- Ti3Zn2Cd (Cmmm), on the lattice of Ti3Zn2Ga: r2SCAN magnetic moment 0.4 Bohr magnetons per atom
- TiCo4Al3 (I4/mmm): optB88-vdW+SOC magnetic moment 0.1 Bohr magnetons per atom
- PtMn (P4/mmm), +2.25% biaxial strain in the (110) plane: WC magnetic moment 0.0 Bohr magnetons per atom
- Cr3Si-type V3Au, on the lattice of V3Ga: r2SCAN magnetic moment 0.5 Bohr magnetons per atom
- ScMnGe (P-62m): HSE12s magnetic moment 1.3 Bohr magnetons per atom
- francium molybdenum silver chloride (Fr2MoAgCl6) (Fm-3m), on the lattice of Fr2MoAgBr6: HSE06 magnetic moment 0.3 Bohr magnetons per atom
- α-Sr2VO4 (I4/mmm), +3% biaxial strain in the (001) plane, other dimensions held: r2SCAN magnetic moment 0.1 Bohr magnetons per atom
- MgMnC2O6 (R-3), -1.5% biaxial strain in the (10-10) plane, other dimensions held: LDA magnetic moment 0.5 Bohr magnetons per atom
- Fe-Ni compound FeNi7 (Fm-3m): PBEsol magnetic moment 0.9 Bohr magnetons per atom
- Ca-Co-Au compound Ca2Co3Au (R-3m): r2SCAN magnetic moment 0.7 Bohr magnetons per atom
- Pt8Ni2ZnHg (I4/mmm): LDA magnetic moment 0.2 Bohr magnetons per atom
- Sc-Co-Ag compound ScCo2Ag (P4/mmm): r2SCAN+SOC magnetic moment 0.4 Bohr magnetons per atom
- Hf-Co compound Hf5Co3 (P4/mmm): r2SCAN magnetic moment 0.4 Bohr magnetons per atom
- NaAgFeBr4 (P2/m): r2SCAN magnetic moment 0.6 Bohr magnetons per atom
- VS2 (vanadium disulfide) (R-3m), +0.8% biaxial strain in the (0001) plane: rVV10 magnetic moment 0.2 Bohr magnetons per atom
- Fe-Co-Ni compound Fe2CoNi3 (P2/m), on the lattice of Fe2CoPt3: HSE12s magnetic moment 2.0 Bohr magnetons per atom
- niobium chromium carbide (NbCrC2) (P4/mmm): r2SCAN+SOC magnetic moment 0.6 Bohr magnetons per atom
- Fe3Ni3SbAs2 (P-62m): PBEsol (remark: not the ground state) magnetic moment 0.7 Bohr magnetons per atom
- Hf-Ru-Cd compound HfRu2Cd (P4/mmm): HSE06 magnetic moment 0.3 Bohr magnetons per atom
- Mn-Fe-Pt compound MnFe2Pt (R-3m): rev-vdW-DF2 (remark: not the ground state) magnetic moment 2.2 Bohr magnetons per atom
- Nb-V-Au-Al compound NbVAu2Al2 (C2/m): r2SCAN magnetic moment 0.3 Bohr magnetons per atom
- Co-Ni-Ga compound CoNiGa2 (P4/mmm): PBEsol magnetic moment 0.2 Bohr magnetons per atom
- Co-Zn-Pb compound Co2ZnPb (Immm): vdW-DF magnetic moment 0.2 Bohr magnetons per atom
- CsCl-type NiMn: LDA magnetic moment 2.1 Bohr magnetons per atom